DFT results

[HISS] O_i near the SiO₂/Si₀.₅Ge₀.₅(001) interface, Si₀.₅Ge₀.₅ strained to Si, 1.7 Å into the Si0.5Ge0.5 from interface 1, bonded to 2 Si at charge 0, bonded to 3 Si at charge -2 (remark: one site in one model; shallow levels aren't counted): q (E_VBM ≤ E_F ≤ E_CBM, Si₀.₅Ge₀.₅) = 0.00 e